{"formula": "LaF3(0001)", "case": "top La atom (originally bonded to 9 F) carrying 2 NH3, lateral cell area of 1.33 nm²", "xc": "r2SCAN+rVV10", "remark": "a state may be metastable", "Bader partial charge on the lanthanum atom [e]": 2.36, "total Bader charge on the ligands [e]": 0.10, "La atom outward displacement [angstrom]": 0.17, "shortest La-surface bond distance, d_min [angstrom]": 2.39, "number of bonds anchoring the lanthanum atom to the surface that remain": 8}